Calculated properties

formula  space group  functional  product of λ and the phonons' mean square energy [meV²]  logarithmic mean energy of the phonons that couple [meV]  thermodynamic critical field at 0 K [mT]
C49 HfSi2  Cmcm  PBEsol  201  23.7  0